Calculated properties

Calculations on a (110)-oriented slab of ordered Zn₀.₅Cd₀.₅O (≈9-Å-thick layer, film plane {100} in the underlying cubic frame, outermost Cd exchanged for Sr) with r2SCAN yield a calculated band gap of 0.38 eV.

With PBEsol, we obtain for the (100) surface of potassium trisulfide (K₂S₃) (Cmc2₁) (10.7 Å thick film) a mean distance to the nearest neighbour of 2.493 Å, a distance between the film's outermost nuclei of 10.32 Å and a shortest distance between two atoms of 2.061 Å.

Calculations on the (112̄0) surface of PbSnSeTe (R3m) (4.4 Å thick film) with PBEsol yield an electron affinity of 3.62 eV.

Calculations on Tl2TiF6 (P-3m1) with LDA yield a formation energy of -2.91 eV/atom.

With PBEsol, we obtain for Li₃GaAl₂O₆ (C2/m) a volume of 8.3 Å³/atom.

Calculations on Sr2CaMgF8 (I4/mmm) with LDA yield a volume of 13.2 Å³/atom.

With HSE06@PBE, we obtain for carbon substituting for germanium (site 2 of 2) in GeSi₅ (P3m1) (substitution level 1/6) a calculated widest gap near the Fermi level of 1.070 eV and a calculated gap between filled and empty levels of 1.070 eV.

Calculations on ZrNbCN (R3m) with PBEsol yield a lattice constant a of 3.185 Å, a lattice constant c of 15.67 Å, a density of 7.604 g/cm³, a mean distance to the nearest neighbour of 2.233 Å and a shortest distance between two atoms of 2.204 Å.